Formula & Symmetry & System & Theory & Remark & Result \\
\hline
antipolar Pbca Hf0.5Zr0.5O2 (011) slab in vacuum (8 cation layers) & - & indexed using lattice parameters 10.0, 5.2 and 5.1 Å, alternating planes of hafnium and zirconium, uptake of 6 H2O per 73 Å² cell on each face & r²SCAN on r²SCAN+rVV10 geometries & not checked against measurements; some molecules are loosely bound and turn easily; sensitive to the arrangement of H & magnitude of the vacuum-level step across the film 0.12 eV \\
unfunctionalized a-InGaZnO4 & - & reaction N2H4 → NHNH2* + H* (dissociative adsorption), in-plane supercell area of 1.16 nm² & transition-state theory on HSE06-D3(BJ)//r²SCAN+rVV10 & r2SCAN+rVV10 missed its lab check on barriers; a lower path may exist; one patch of a glass that a learned potential made & lg(k/s⁻¹) for passage over the barrier from the adsorbed state at 100 °C -0.6; lg(k/s⁻¹) for passage over the barrier from the adsorbed state at 200 °C 2.2; lg(k/s⁻¹) for passage over the barrier from the adsorbed state at 300 °C 4.1; lg(k/s⁻¹) for passage over the barrier from the adsorbed state at 400 °C 5.5 \\
In-Zn-O in the amorphous phase (In:Zn at. ratio 5:1) & - & O atom (bonded to 3 In; 2.71 Å from the defect) at interstitial H (charge +1; as a hydroxyl; nearest metals In at 2.6 Å, In at 2.7 Å, In at 2.7 Å, In at 2.8 Å and In at 2.8 Å) & r²SCAN & not checked against measurements; a learned potential made the glass; without the cell's charged background, about 0.2 eV higher per unit of positive charge; with the core hole its sign may differ & initial-state chemical shift of the O 1s binding energy from its mean in the defect-free film -0.39 eV; O 1s binding energy shift in the initial-state approximation, relative to the same atom without the defect -0.01 eV \\
solid Fe(C11H5F6N3)(hfac)2 (C11H5F6N3 has SMILES FC(F)(F)c1cc(C(F)(F)F)nc(-c2ccccn2)n1) & - & molecular crystal, space group P21/c, 4 formula units per primitive cell & r²SCAN-D4//rev-vdW-DF2 & the same calculation in rev-vdW-DF2 missed its lab check on differences between like compounds & magnitude of the static lattice energy (vibrations neglected) 160.8 kJ mol⁻¹; sublimation enthalpy at 298 K, estimated as the static lattice energy magnitude minus 2RT 155.8 kJ mol⁻¹; static sublimation energy (D4 dispersion term only) 96.8 kJ mol⁻¹ \\
a parallel bilayer of WGe2N4 midway between AbBcBbA BcCaCcB and AbBcBbA CaAbAaC stacking & - & sites lettered from the bottom, anions in capitals & optB86b-vdW & not checked against measurements & stacking energy relative to AbBcBbA BcCaCcB 15.18 meV per unit cell; vdW gap d_vdW (atomic plane to atomic plane) 2.969 Å \\
4H-SiC & - & F_C-Ti_Si pair, 4H polytype, charge 0, spin 1/2, on the hexagonal site of Si and the quasi-cubic site of C, about Cs symmetry, nucleus: Si with 4 C at 1.87 to 1.90 Å, 3.25 Å from the atom with the most spin, mean of 2 alike & PBEsol on HSE06 geometries & the isotropic part lacks core polarization & Fermi-contact hyperfine coupling a for silicon-29 -9.65 MHz; axial component b of the ²⁹Si hyperfine tensor (A∥ = a + 2b) -0.49 MHz \\
wurtzite AlN & - & Ga_Al-Hf_Al pair, charge +1, atom: Hf with 5 N at 2.02 to 2.91 Å, part of the defect & PBEsol ΔSCF on r²SCAN geometries & such values missed their lab check, which had only other elements; the frozen core may make Hf's shifts 10 to 20% too large & Hf 4f core-level binding energy shift relative to substitutional Hf on the Al site in charge state +1 -0.07 eV \\
reaction Al(C2H5)2(EtCp)* → Al(C2H5)(EtCp)* + C2H5* on Al-terminated Ni2Al3(10-11) & - & - & harmonic transition-state theory on rev-vdW-DF2 & this method missed its lab check on barriers; an adsorbate's ring lies on the surface, and has nearly left its metal & log10 k_f(200 °C) in s⁻¹ 4.5; log10 k_f(300 °C) in s⁻¹ 5.8; log10 k_f(400 °C) in s⁻¹ 6.7; log10 of the reverse rate coefficient in s⁻¹ per surface site at 300 °C, for unit coverages of the reacting species 1.4 \\
OH on clean NiO(100) & - & molecular adsorption, coverage 0.73 nm⁻² & r²SCAN+rVV10 & not checked against measurements; the gap nearly closes, so it's sensitive to the cell and method; no Hubbard U & adsorption energy, defined as E(adsorbate/surface) − E(surface) − E(free adsorbate) -1.90 eV \\
the reactant complex of the gas-phase protolysis WO(NH2)2Cl2 + NH3 → WO(NH2)3Cl + HCl & - & singlet & ωB97X-D3(BJ) & - & W-Cl bond length (bond that breaks during the reaction) 2.39 Å; Mayer bond order of the W–Cl bond broken in the reaction 0.89; H-N bond length (bond that breaks during the reaction) 1.02 Å; Mayer bond order of the H–N bond broken in the reaction 0.96; d(W–N) for the bond formed by the reaction 2.30 Å; Mayer bond order for the tungsten–nitrogen bond established in the course of the reaction 0.46 \\
zinc-blende CdTe & F-43m & Na on Cd's site next to a vacancy of Cd, charge -1, atom: Te with 1 Te at 2.79 Å, 2 Cd at 2.91 Å and 1 Na at 3.08 Å, 2.4 Å from the defect & r²SCAN ΔSCF & such values missed their lab check, which had only other elements; less sure, as charge may have moved towards the hole & Te 3d core-level shift (CLS) referenced to the ideal bulk crystal 0.32 eV; ΔE_B(Te 3d) due to final-state effects (vs. the pristine host) 0.00 eV \\
reaction NiCp(NO)(g) + 2 SiH3N(CH3)2(g) → NiSi2(s) + 2 CH3NCH2(g) + 3/2 C2H2(g) + HCN(g) + CO(g) + 9/2 H2(g) & - & - & RPBE//rev-vdW-DF2 & this method missed its lab check, putting depositions too far uphill & ZPE-uncorrected reaction energy (electronic energies only) 4.55 eV; ΔG at 200 °C with each gas at 1 bar -0.84 eV; ΔG at 300 °C with each gas at 1 bar -1.79 eV; ΔG at 400 °C with each gas at 1 bar -2.75 eV \\
Cr-doped antipolar orthorhombic Pbca Hf0.5Zr0.5O2 with 12.5% Cr on the cation sites and 3.12% charge-compensating O vacancies on the O sites & - & unstressed, disorder represented by a single Hf14Zr14Cr4O62 quasirandom cell & HSE06 on r²SCAN+rVV10 geometries & not checked against measurements & energy relative to the polar orthorhombic Pca2_1 phase 2.6 meV per formula unit \\
a-In–Ga–Zn–O with cation ratio In:Ga:Zn = 1:3:6 & - & O atom (bonded to 1 Ga and 3 Zn; 3.26 Å from the defect) at interstitial H (charge -1; as a hydroxyl; nearest metals Zn at 2.6 Å, Zn at 2.6 Å, Zn at 2.6 Å, Ga at 2.7 Å and Zn at 2.7 Å) & LAK on r²SCAN geometries & such values missed their lab check; a learned potential made the glass; metals trap two of the electrons, and in HSE06 such forms are almost never as stable as charge +1; includes a lasting rearrangement of the glass & ¹⁷O C_Q 1.13 MHz \\
rutile TiO2 & - & Pd_Ti center, net magnetization 0 μB (q = 0), 1 μB (q = -1) & HISS & depends on the cell's size; the host also self-traps holes; such barriers missed their lab check, and real ones can be far lower & E_b,p (classical, CC diagram, q = -1 before capture) 0.26 eV; Marcus hole-capture barrier, q = -1 0.25 eV \\
alpha-Al2O3 & R-3c & Y on Al's site next to interstitial O, in its lowest form at each charge & r²SCAN & not checked against measurements & minimum principal component of the elastic dipole tensor for q = 0 (positive = expansive) 26.3 eV; median of the three elastic dipole tensor eigenvalues for the defect with charge 0 (positive when the crystal tends to expand) 32.1 eV; largest principal value of the elastic dipole tensor in charge state 0 (positive for lattice expansion) 53.4 eV \\